Computed values

(100) 180° domain wall in orthorhombic Pca21 ZrO2, tetragonal displacement pattern conserved, zero shift between polar layers, (ε_a, ε_b) = (+1.5%, 0%) perpendicular to P by r2SCAN+rVV10 (remark: not checked against measurements) -> areal energy density of the domain wall 214.6 mJ/m², domain-wall migration barrier for a one-step shift of the whole wall, with O staying in its cation tetrahedron 72.8 mJ/m², critical electric field for barrier-free sideways motion of the whole domain boundary at 0 K, with no O leaving its cation tetrahedron 7.0 MV/cm, change in polarization across the wall, with oxygen staying in its cation tetrahedron 101.4 μC/cm2, dilatation normal to the domain wall 3 pm